Calculated properties

Crystal; Space group; Theory; Volume [Å³ per atom]
ZnMg5; P4/mmm; DFT-r2SCAN; 20.9
Au6CuMn; C2/m; DFT-r2SCAN; 16.6